1. polar orthorhombic (Pca21) HfO2, (101) film at 0% biaxial strain, single domain, axis 1 the long one and 3 along the polarization as counted from fluorite: r2SCAN+rVV10 (remark: not checked against measurements) substrate-clamped piezoelectric constant d33,f in the out-of-plane direction -3.34 pm/V
2. the aqueous cleavage of the Si-H bond of Si(OH)3-H by F⁻, 3 further explicit waters, etchant at 1 mol/L, associative path: LC-ωPBE-D3(BJ)/SMD//B3LYP-D4 (remark: this method missed its lab check; the change with temperature is unreliable) log10 of the per-bond transition state theory rate in s⁻¹ at 80 °C in 1 M etchant -1.1
3. electron-attachment-induced fragmentation of vapor-phase WF3 into WF2⁻ and neutral F: CCSD(T)//ωB97X-D3(BJ) (remark: not checked against measurements; a ground state's spin is unsure) thermodynamic threshold (T = 0 K) 4.14 eV
4. Al-Ti compound Al3Ti in I4/mmm, unsupported Ø 0.46 nm nanowire with [100] axial orientation, made, D022 structure, 4 atoms per repeat, as Al3Ti: r²SCAN (remark: magnetic here, unlike the bulk, perhaps spuriously; functionals differ widely on its moments; another spin state competes) largest local magnetic moment on any atom 1.13 μ_B, algebraically smallest magnetic moment on any atom (largest moment defined as positive) -0.10 μ_B, Σμ_i over all atoms in the 4-atom cell 1.03 μ_B
5. boron at the coincidence-lattice interface of molybdenum (110) with the nitrogen-terminated (0001) face of WC-type TaN, solute coverage 1 atom per 1.05 nm², 15:14 coincidence cell, 0.4° rotation, TaN strained 1.4% and -0.7%: r²SCAN (remark: not checked against measurements; an idealized interface, with no sites tried inside the TaN) segregation energy from interstitial solution in bulk molybdenum to the energetically most favourable site (negative if bound) -1.99 eV
6. loss of one H atom from adsorbed SiHI2 to the surface, forming SiI2* and H*, on Si-terminated TiSi2 (C54) (111): r2SCAN+rVV10//rev-vdW-DF2 (remark: the same calculation in rev-vdW-DF2 missed its lab check) E_TS − E_IS, with the adsorbed reactant as initial state 0.32 eV
7. interstitial H at the Σ5 (310)[001] symmetric tilt grain boundary in L12 Al3Sc, 0.95 solute atoms per nm²: RPBE (remark: not checked against measurements) segregation energy from the same sort of site in bulk Al3Sc (negative if bound) at the most stable site -0.67 eV
8. InAl7N8 (indium aluminum nitride) in Cm, W_i, ordered alloy: HSE r_min(W–N), charge state q = 0 1.86 Å